## HNEt2 adsorbed on bare Co(0001), coverage 1.19 per nm², intact
r2SCAN+rVV10 results
net Bader charge of the adsorbate: 0.05 e
ΔWF on adsorption: -1.43 eV
absolute Hirshfeld spin moment of the adsorbate: 0.06 Bohr magnetons

## H₂S on the clean Ti-terminated TiN(111) surface, molecular adsorption, coverage 1.08 nm⁻²
r2SCAN+rVV10 results
remark: the slab's magnetism is unchecked; the slab's magnetism is probably much exaggerated; at best metastable, as a reacted form is lower in r2SCAN+rVV10
net Bader charge of the adsorbate: -0.53 e
ΔWF on adsorption: -0.59 eV
absolute Hirshfeld spin moment of the adsorbate: 0.02 Bohr magnetons

## Ru(101̄5) slab with adsorbed cyclo[C(CH(CH₂)(CH₃))CHCHC(CH₃)CHCH]
rev-vdW-DF2 results
net Bader charge of the adsorbate: -0.42 e
work function change upon adsorption at one adsorbate per 1.69 nm²: -0.63 eV
highest harmonic vibrational frequency of the adsorbate: 3073 cm-1

## CCHCHC(ads) on the mixed Mo–Si termination of tetragonal MoSi₂(110)
rev-vdW-DF2 results
net Bader charge of the adsorbate: -3.33 e
work function change upon adsorption at one adsorbate per 1.25 nm²: -0.14 eV
highest harmonic vibrational frequency of the adsorbate: 3083 cm-1

## HfCp(NMe2)3 adsorbed on amorphous SiO2 with 4.1 OH per nm², molecular adsorption, coverage 0.69 nm⁻²
r2SCAN+rVV10 results
remark: one small patch, and a learned potential made the glass; the surface is metastable, as it has a lower form; at best metastable, as a reacted form is lower in r2SCAN+rVV10
net Bader charge of the adsorbate: 0.19 e
adsorbate-induced shift of the vacuum level: -0.83 eV

## BCl3 adsorbed on Mo(321) precovered with 23.4 B per nm², 1.11 nm² cell
rev-vdW-DF2 results
remark: the surface itself rearranges; the layer rearranges into a lower form than its reference; an adsorbed state may be short-lived; the layer has a lower arrangement that the search missed
net Bader charge of the adsorbate: -0.51 e
adsorption-induced work function shift Δφ: 0.07 eV
highest harmonic vibrational frequency of the adsorbate: 803 cm-1

## Co(CO)₃(NO) adsorbed on the hydroxylated α-Al₂O₃ (0001) surface (15.3 bridging OH nm⁻²), molecular adsorption, coverage 0.73 nm⁻²
r2SCAN+rVV10 results
net Bader charge of the adsorbate: 0.01 e
adsorbate-induced shift of the vacuum level: 0.03 eV

## Sn(NMe2)4 adsorbed on β-Si3N4(0001) with 6.0 NH2 and 6.0 NH per nm², molecular adsorption, coverage 0.67 nm⁻²
r2SCAN+rVV10 results
net Bader charge of the adsorbate: 0.03 e
adsorbate-induced shift of the vacuum level: -0.30 eV

## Si adatom on Al-terminated Al₃Ta(110)
rev-vdW-DF2 results
net Bader charge of the adsorbate: -1.19 e
work function change upon adsorption at one adsorbate per 1.4 nm²: 0.05 eV
highest harmonic vibrational frequency of the adsorbate: 265 cm-1

## MoOCl₄ on Si(100)-(2×1) with each dimer atom capped by a single Cl, molecular adsorption, coverage 0.85 nm⁻²
r2SCAN+rVV10 results
remark: the gap nearly closes, so it's sensitive to the cell and method
net Bader charge of the adsorbate: -0.01 e
adsorbate-induced shift of the vacuum level: 0.23 eV

## adsorbed SiBr₄ on unpassivated Ge(100) with a p(2×2) buckled-dimer reconstruction, molecular adsorption, coverage 0.78 nm⁻²
r2SCAN+rVV10 results
remark: at best metastable, as a reacted form is lower in r2SCAN+rVV10
net Bader charge of the adsorbate: 0.00 e
adsorbate-induced shift of the vacuum level: -0.32 eV

## imidazole adsorbed on bare W(110), molecular adsorption, coverage 0.88 nm⁻²
r2SCAN+rVV10 results
net Bader charge of the adsorbate: -1.34 e
ΔWF on adsorption: -0.94 eV